According to r2SCAN+rVV10, a Si dangling bond (backed by three O) near the interface of SiO2 on the polar faces of 4H-SiC (4.6 Å into the amorphous SiO2 from interface 1, the Si face, (0001), of 4H-SiC against SiO2, total charge 0, reaction: Si-Cl + H2O → Si-OH + HCl) (remark: one path at one site in one model; an end point may not be fully relaxed; the path dips below its end; the products have a lower arrangement; not checked against measurements) has a ΔE = E_final − E_initial of 0.06 eV. At the r²SCAN level, three-coordinated Si defect (2 × Si, 1 × O neighbors) near the interface of Si(001) with SiO2 (1.2 Å into the Si from interface 1, total charge 0, reaction: Si• + H2O → Si-OH + H) (remark: one path at one site in one model; the released atom ends up bonded, not free; an end point may not be fully relaxed; the path dips below its start; not checked against measurements) shows a ΔE = E_final − E_initial of -0.75 eV. According to HSE, a dangling bond on an As atom bonded to one Al, one Ga and one In, near the interface of Al2O3 with As-terminated In0.5Ga0.5As(001) (1.0 Å into the In0.5Ga0.5As from interface 2, the lower As-terminated (001) face of In0.5Ga0.5As against Al2O3, total charge 0, reaction: As-H + HF → As-F + H2) (remark: one path at one site in one model; an end point may not be fully relaxed; the path dips below its start; not checked against measurements) has a ΔE = E_final − E_initial of 0.94 eV. At the RPBE level, a Ge dangling bond (backed by two O and one Ge) near the interface of GeO2 on Ge(001) (model 2) (1.1 Å into the amorphous GeO2 from interface 1, total charge 0, reaction: Ge• + HF → Ge-F + H) (remark: one path at one site in one model; an end point may not be fully relaxed; the path dips below its start; not checked against measurements) shows a ΔE = E_final − E_initial of 1.28 eV. According to HISS, a regular Zn-O bond near the interface of amorphous SiO2 on amorphous InGaZnO4 (0.6 Å into the amorphous SiO2 from interface 1, total charge 0, reaction: among the atoms of Zn-O + NH3, a step that breaks In-O, In-O, Zn-O, Zn-O, Zn-O, Si-N and N-H and forms In-O, Zn-N, Zn-O, Zn-N and O-H) (remark: one path at one site in one model; may include a change elsewhere in the stack; not checked against measurements) has a ΔE = E_final − E_initial of 2.39 eV. According to r2SCAN+rVV10, a N3≡Ga• dangling bond near the Si3N4/GaN polar-face interfaces (0.6 Å into the GaN from interface 1, the Ga face, (0001), of GaN against Si3N4, total charge 0, reaction: Ga-H + HF → Ga-F + H2) (remark: one path at one site in one model; not checked against measurements) has a ΔE = E_final − E_initial of -0.88 eV. According to HISS, a regular Al-O bond near the interface of amorphous Al2O3 on amorphous In3GaZn2O8 (0.0 Å into the amorphous Al2O3 from interface 1, total charge 0, reaction: among the atoms of Al-O + H2, a step that breaks In-O, In-O, Zn-O, O-Al, O-Al, Al-O and H-H and forms Ga-H, Ga-O, In-H, Zn-O, Zn-O, O-Al, O-H and Al-O) (remark: one path at one site in one model; may include a change elsewhere in the stack; not checked against measurements) has a ΔE = E_final − E_initial of 0.54 eV. According to r2SCAN+rVV10, an N dangling bond (backed by two Al and one Ga) near the interface of Si3N4 on the polar faces of Al0.25Ga0.75N (0.8 Å into the Al0.25Ga0.75N from interface 2, the N face, (000-1), of Al0.25Ga0.75N against Si3N4, total charge 0, reaction: N-H + H′2 → N-H′ + HH′) (remark: one path at one site in one model; an end point may not be fully relaxed; the path dips below its end; not checked against measurements) has a ΔE = E_final − E_initial of 0.00 eV. According to RPBE, regular indium-oxygen bond near the interface of amorphous HfO2 on amorphous InGaZn4O7 (0.7 Å into the amorphous InGaZn4O7 from interface 2, total charge 0, reaction: among the atoms of In-O + H2O, a step that breaks Zn-O, O-Hf, Hf-O, Hf-O and O-H and forms In-O, Zn-O, Hf-O and O-H) (remark: one path at one site in one model; not checked against measurements) has a ΔE = E_final − E_initial of -0.11 eV. At the HISS level, V_O near the HfO2/Si(001) interface (0.3 Å into the amorphous HfO2 from interface 1, the upper (001) face of Si against HfO2, total charge 0, reaction: among the atoms of the O vacancy + H2, a step that breaks Si-H, Si-H and O-Hf and forms Si-H and Si-H) (remark: one path at one site in one model; not checked against measurements) shows a ΔE = E_final − E_initial of 0.29 eV. According to r²SCAN, an O vacancy near the interface of monoclinic HfO2(001) on amorphous SiO2 (2.2 Å into the amorphous SiO2 from interface 1, total charge +1, reaction: among the atoms of Si-H-Si, a step that breaks Hf-O, Hf-O, Si-O, Si-O and Si-H and forms Si-Si and O-H) (remark: one path at one site in one model; may include a change elsewhere in the stack; the products have a lower arrangement; not checked against measurements) has a ΔE = E_final − E_initial of 2.26 eV. At the RPBE level, a regular Hf-O bond near the interface of HfO2/nitrided SiO2 on Si(001) (1.1 Å into the amorphous SiO2 from interface 2, the first interface of SiO2 with HfO2, total charge 0, reaction: Hf-O + H2O → Hf-OH + H-O) (remark: one path at one site in one model; the end is hardly a minimum; not checked against measurements) shows a ΔE = E_final − E_initial of 2.39 eV.